First-principles data

hexagonal gallium sesquisulfide was studied in HSE06, where its calculated smallest valence-to-conduction band separation at the same k-point equals 2.93 eV. In the lab, Ga2S3 (α, monoclinic, Cc) shows an optical gap of 3.44 eV. Within PBEsol, Ba3Zn2Ga (C2/c) is found to have a mass density of 5.20 g/cm³, a ΔE vs. competing phases of 12 meV per atom and a D(E_F) of 0.69 per eV per atom. Within r2SCAN, TbCuOS (P4/nmm) is found to have a formation energy from the elements of -2.27 eV per atom. Pb15MnS48 (P1) was studied in r²SCAN+rVV10, where its rigidity modulus equals 11 GPa and its Young's modulus equals 27 GPa. Cu2CoO4 (Fd-3m) was studied in r²SCAN+U+rVV10, where its highest magnetic moment on any atom equals 2.27 μ_B, its magnetisation μ_0M equals 0.17 T, its abs(P(E_F)) equals 12 % and its min(E_non-FM) − E_FM equals -110 meV per magnetic atom. Bi2Si3O9 (P63/m) was studied in DD-r²SCANH with spin-orbit coupling, where its calculated VBM–CBM gap equals 6.21 eV. Sr7Ti12SnO32 (Cm) was studied in the Bethe-Salpeter equation (on r²SCAN's bands), where its lowest singlet exciton binding energy from the Bethe–Salpeter equation equals 0.660 eV and its ΔE_ST equals 63.3 meV. Sb4Te2S (R-3m) was studied in r2SCAN, where its mass density equals 5.70 g/cm³, its ΔE vs. competing phases equals 13 meV per atom, its cohesive energy equals 2.65 eV per atom and its D(E_F) equals 0.00 per eV per atom. Sr2Zn3As2O2 (I4/mmm) was studied in derived from HSE06, and from the study of doping limits (r²SCAN, against HSE06's band edges), where its energy difference between the n-type and p-type doping limits equals 1.07 eV. Within r2SCAN, a neutral S vacancy in NaAsS2 (R-3) (S-rich) is found to have a formation enthalpy of 1.58 eV. Within PBEsol, the (11-20) surface plane of C14 Ti2Ni3Si (no spin) is found to have an E_vac − E_F of 4.54 eV. Within r2SCAN, Sc3InS (Pnma) (remark: the magnetic order is undecided) is found to have a highest magnetic moment on any atom of 0.16 μ_B, a magnetisation μ_0M of 0.00 T, an abs(P(E_F)) of 0.00 % and a min(E_non-FM) − E_FM of -4 meV per magnetic atom. VNi8 (I4/mmm) was studied in r2SCAN, where its highest magnetic moment on any atom equals 0.50 μ_B, its magnetisation μ_0M equals 0.35 T and its abs(P(E_F)) equals 64 %. Zr2MnFe3 (P63/mmc) was studied in r2SCAN, where its average vacancy-set energy equals 3.10 eV. Within an optimally tuned hybrid (PBE-based), Mg2GeO4 (Pnma) is found to have a tuned short-range exact-exchange mixing parameter of 32.3 % and a quadratic spread of the Wannier function used to tune the functional of 0.91 Å². Within HSE06, BeNi7C32O32 (R3) is found to have a calculated VBM–CBM gap of 2.15 eV. Within a learned potential, on slabs that it relaxed and DFT didn't, willemite-type zinc germanate is found to have a mean surface energy γ of the equilibrium morphology (slabs relaxed by ML force field, not by DFT) of 1.199 J/m^2, a surface area share of the dominant form in the equilibrium morphology (slabs relaxed by ML potential, not DFT) of 44 %, a Wulff shape flatness (MLIP-relaxed slabs, no DFT relaxation) of 1, a Wulff shape elongation (MLIP-relaxed slabs, no DFT relaxation) of 1.12 and a Wulff shape sphericity (MLIP-relaxed slabs, no DFT relaxation) of 0.93. Within r2SCAN, Tm6NpO12 (R-3) is found to have a rigidity modulus of 67 GPa and a Young's modulus of 177 GPa. Within r2SCAN, Pd4GaGe (Pnma) is found to have a calculated VBM–CBM gap of 0.00 eV. A Si-on-Ge antisite in Ge2SiO6 (Ibam) was studied in the study of a defect (r²SCAN, against HSE06's band edges, with one trapped carrier's self-interaction removed), where its ΔH_f of the defect at E_F = E_VBM + E_g/2 in its most favorable growth limit equals -0.36 eV and its defect formation energy at mid-gap on the lowest-energy site under the most favorable growth conditions equals -0.36 eV. nickel selenate (NiSeO4) (Cmcm) was studied in a learned potential, on slabs that it relaxed and DFT didn't, where its mean surface energy γ of the equilibrium morphology (slabs relaxed by ML force field, not by DFT) equals 0.77 J/m^2, its surface area share of the dominant form in the equilibrium morphology (slabs relaxed by ML potential, not DFT) equals 41 %, its Wulff shape flatness (MLIP-relaxed slabs, no DFT relaxation) equals 1.35, its Wulff shape elongation (MLIP-relaxed slabs, no DFT relaxation) equals 1.03 and its Wulff shape sphericity (MLIP-relaxed slabs, no DFT relaxation) equals 0.91. Within HSEsol, Ca8Y7Bi8ZrSe32 (C2/m) is found to have a net magnetization of 0.00 μB/atom. Within the study of a defect in HSE06 (with r²SCAN's lattice and size correction), a Ba vacancy in BST50 (BaSrTi2O6) (I4mm) is found to have a depth of the defect donor level from the conduction band edge (HSE06 hybrid functional) of 2.73 eV, an E_A − E_VBM of the defect (HSE06) of 0.65 eV and a HSE06 ionization energy of the deepest defect level, measured from the nearer band edge of 0.65 eV. magnesium peroxide (MgO2) (Pa-3) was studied in r²SCAN+rVV10, where its rigidity modulus equals 95 GPa and its Young's modulus equals 234 GPa.